- amorphous In-Ga-Zn oxide (In:Ga:Zn = 10:1:1), In atom (neighbours O at 2.09, 2.11, 2.19, 2.25, 2.26 and 2.37 Å; nearest metal Zn at 3.05 Å; 3.0 Å from the defect) at interstitial H (charge +1; as a hydroxyl; nearest metals Zn at 2.5 Å, In at 2.8 Å, In at 2.9 Å, In at 2.9 Å and In at 3.0 Å): HSE06 on r2SCAN geometries (remark: such values missed their lab check, which had only other elements; a learned potential made the glass) ¹¹⁵In NQCC (C_Q) -169 MHz, quadrupole asymmetry parameter η 0.52
- Ru(0001), with a quarter layer of O in hcp hollows (2×2), surface Ru atom (bonded to H, O and 9 Ru, and to O of the adsorbate; 1.1 Å below the adsorbate-free surface's top heavy atom) beside the adsorbed product of the step MeOH → OMe* + H* (MeOH dissociates at a bond to H), coverage 0.99 per nm²: r2SCAN ΔSCF on r2SCAN+rVV10 geometries (remark: the product may have lower forms) Ru 3d5/2 binding energy (referenced to the Fermi level, calibrated to one measured line) 280.27 eV, Ru 3d5/2 BE shift from the substrate signal 0.27 eV, initial-state component of the Ru 3d5/2 binding energy shift with respect to the substrate line 0.35 eV, final-state contribution to the Ru 3d5/2 core-level shift relative to the substrate peak -0.08 eV
- MgO (space group Fm-3m), Hg on Mg's site, charge -1, spin 1/2, about Oh symmetry, nucleus: Mg with 6 O at 1.93 to 2.13 Å, 4.29 Å from the atom with the most spin, mean of 6 alike: DD-PBE0 on HSE06 geometries (remark: the isotropic part lacks core polarization) isotropic HFCC of magnesium-25 -6.03 MHz, ²⁵Mg axial hyperfine parameter b (A∥ = a + 2b) -0.33 MHz
- amorphous Ga2O3 (a-Ga2O3), O atom (bonded to 3 Ga; 2.92 Å from the defect) at interstitial H (charge -1; as H on metal; nearest metals Ga at 1.5 Å, Ga at 2.6 Å, Ga at 2.6 Å, Ga at 2.7 Å and Ga at 3.4 Å): LAK on r2SCAN geometries (remark: such values missed their lab check; a learned potential made the glass; usually not the lowest form at this charge) ¹⁷O quadrupolar coupling constant C_Q 4.74 MHz
- α-cristobalite SiO2(101) with a single-silanol density of 4.9 nm⁻², band of the bend of OH bonded to Si (2 modes per cell) at the reacting site before the step O-HfI3* + H2S → O-HfI2(SH)* + HI (earlier: HfI4 binds at O-H and loses I as HI), cell area 1.6 nm²: r2SCAN+rVV10 (remark: such values missed their lab check in r2SCAN+rVV10) intensity-weighted mean harmonic frequency 877 cm^-1
- bare Ge(100) slab with p(2×2) dimer buckling, F atom (bonded to W; one of 5 alike) of intact adsorbed WF6, coverage = 0.78/nm2: r2SCAN ΔSCF on r2SCAN+rVV10 geometries (remark: not checked against measurements; partly dissociated, with a bond stretched by over 18%) F 1s binding-energy shift excluding final-state relaxation, relative to F bound to W in gaseous WF6 -1.42 eV
- gas-phase ligand exchange between Ti(CH3)Br3 and Al(CH3)3 to form Ti(CH3)2Br2 and Al(CH3)2Br: r2SCAN-D4//ωB97X-D3(BJ) (remark: not checked against measurements; a lower saddle may exist) enthalpy of the singlet transition state for step 1 of 2 relative to the separated reactants at 298 K -11.8 kJ/mol
- α-beryllium oxide, point defect C_Be, q = -2, C displaced from the lattice site on relaxation, similar to a vacancy–interstitial complex: DFT-PBEsol shortest C–O distance among the neighbors of C and of its initial site 1.28 Å, C–O stretching force constant for the nearest O among the neighbors of C and of its initial site 53.4 eV/Å², shortest C–Be distance among the neighbors of C and of its initial site 1.67 Å, C–Be stretching force constant for the nearest Be among the neighbors of C and of its initial site 14.7 eV/Å², interatomic distance from C to its 2nd nearest Be among the neighbours of C and of its original site 1.70 Å, spring constant for stretching between carbon and the 2nd closest beryllium atom adjacent to it or to its initial position 13.0 eV/Å²
- H2O* → OH* + H* on Mo(110) already carrying 1.8 × 10¹⁴ CH2CHCHCH2/cm², surface cell area 1.12 nm²: r2SCAN+rVV10//rev-vdW-DF2 (remark: the same calculation in rev-vdW-DF2 missed its lab check on clean surfaces' barriers; the layer has a lower arrangement that the search missed) reaction barrier measured from the adsorbed reactant 0.34 eV, reverse activation barrier from the separately adsorbed products 2.09 eV, ΔE_TS relative to the clean surface (gas-phase reference for both) 0.04 eV
- Mo(110)/a-SiO2/Mo(110) stack with 1.8 extra O atoms per nm², O atom (bonded to 2 Si at 1.64 to 1.66 Å with an angle of 123°; 2.8 Å from the defect's centre; 3.2 Å into the amorphous SiO2 from the electrode's outer plane) at N on O's site (1.5 Å outside the electrode's outer plane) in a stack: r2SCAN ΔSCF (remark: atoms' shifts narrowly missed their lab check; one small model of the interface; the stack has a lower, rebuilt form; the shift's zero is unsure by a few tenths of an eV) ΔBE(O 1s) vs. the defect-free a-SiO2 average at 3–5.5 Å from the metal -0.52 eV
- 4H-silicon carbide, Si_C-V_C complex, C_k–C_k site pair, M(q = -1) = 1 μ_B, M(q = -2) = 0 μ_B: DFT-HSE06 (remark: the same atoms are lower as another defect; it has rearranged away from the named sites; one vibration describes it poorly; such values missed their lab check) Huang–Rhys factor in charge state -1, starting from the geometry of charge state -2 14, 1D effective phonon energy ħΩ, charge -1, -1/-2 CCD 40 meV, Huang–Rhys factor in charge state -2, starting from the geometry of charge state -1 20, 1D effective phonon energy ħΩ, charge -2, -1/-2 CCD 30 meV
- ferroelectric Pca2_1 Hf0.5Zr0.5O2(001) film sandwiched between Mo(110) electrodes under short-circuit conditions, 8 cation planes thick, ordered alloy, bcc Mo strained to fit the film, abrupt single-domain model, polarization counted from cubic fluorite, with 1/2 O added and 1/2 H added for each outermost cation at its top interface, at the top electrode: PBEsol with a finer k-mesh on r2SCAN+rVV10 geometries (remark: the same calculation in r2SCAN+rVV10 missed its lab check; includes any change in the interface's bonding) Δφ_Bn on switching P from pointing toward the electrode to pointing away from it 0.18 eV
- ferroelectric orthorhombic hafnium oxide, point defect Al_i: DD-RSH-CAM nearest-neighbour Al–O distance, charge state -3 1.83 Å
- BHOC(CH3)(CHC(CH3)(O))(a) → BOC(CH3)(CHC(CH3)(O))(a) + H(a) on rhodium(100): harmonic transition-state theory on RPBE//rev-vdW-DF2 log10 of the reverse rate constant in s⁻¹ at 300 °C, per site at unit coverages 4.6
- wurtzite aluminum nitride (space group No. 186), Sc_Al-Y_Al complex, lowest-energy configuration for each charge state: DD-r2SCAN (remark: not checked against measurements) lowest eigenvalue of the elastic dipole tensor in charge state 0 (positive for lattice expansion) 18.7 eV, median of the three elastic dipole tensor eigenvalues for the defect with charge 0 (positive when the crystal tends to expand) 31.1 eV, highest principal component of the elastic dipole tensor, P_max (charge state 0, positive for expansion of the host) 31.8 eV
- Ta(CH3)3Cl2 on the Si-terminated (10-12) surface of TaSi2 precovered with 13.8 H/nm², surface cell area 1.53 nm²: rev-vdW-DF2 r(Ta–C) within the adsorbate 2.15 Å, largest Ta-Cl bond length inside the adsorbate 2.34 Å